First-principles data

| Crystal | System | Functional | Remark | Result |
|---|---|---|---|---|
| pristine AlN(101̄0) | ordered monolayer of the thiol C11H24OS (R-SH → RS* + H*, R = 11-hydroxyundecyl, H* on a surface anion), surface density 4.32 molecules per nm², 2 in each cell | rev-vdW-DF2 | this kind of calculation missed its lab check; such changes were mostly too negative | surface-dipole contribution to the work function change on coating (vacuum-level step, no band bending) -0.38 eV |
| bare RuAl(110) | ordered monolayer of the amine C18H39N (R-NH2 → RNH2*, R = octadecyl), 3.19 molecules per nm², 2 per cell | optB88-vdW on rev-vdW-DF2 geometries | this kind of calculation missed its lab check; r2SCAN+rVV10's magnetism here may be an artefact; such changes were mostly too negative; noisy by about 0.05 eV | overlayer-induced change in work function ΔW -2.31 eV |
| bare Rh(111) surface | ordered monolayer of the carboxylic acid C5H10O2 (R-COOH → RCOO* + ½ H2, R = butyl), surface density 4.02 molecules per nm², 1 in each cell | optB88-vdW on rev-vdW-DF2 geometries | this kind of calculation missed its lab check; such changes were mostly too negative; noisy by about 0.05 eV | overlayer-induced change in work function ΔW -1.52 eV |